{"formula": "MoF6* dissociation to MoF5* + F* on B/Mo(321) with 16.2 B atoms/nm²", "case": "cell cross-section 1.11 nm^2", "xc": "harmonic transition-state theory on r2SCAN+rVV10//rev-vdW-DF2", "remark": "the same calculation in rev-vdW-DF2 missed its lab check on clean surfaces' barriers; the surface itself rearranges; the search may have missed a lower arrangement of the layer; DFT didn't follow the whole path; may be too fast, as any rise to the separated fragments isn't counted", "200 °C forward rate constant, log10(k/s⁻¹)": 0.3, "300 °C forward rate constant, log10(k/s⁻¹)": 2.3, "400 °C forward rate constant, log10(k/s⁻¹)": 3.7, "log10 of the reactive uptake coefficient per gas-surface collision at T = 300 °C": 0.0}